First-principles data

r2SCAN+D3(BJ) predicts that C10H12N2O8S2 in P-1 (remark: without LO-TO splitting) has a maximum zone-center phonon frequency (no LO-TO splitting) of 3257 cm⁻¹.
DFT (PBEsol) predicts that intermetallic MnCo2Al3 in P4/mmm has a speed of sound (shear waves, polycrystal) of 4.241 km s⁻¹ and a Debye temperature from elastic constants of 617.9 K.
DFT (PBEsol) predicts that a sheet of HfSnTeS3 has a density of states within about 0.2 eV of the Fermi energy of 0.163 states/eV per atom.
vdW-DF predicts that scheelite-type strontium tungsten oxide has a hole conductivity effective mass (directional harmonic mean) of 3.048 m_0.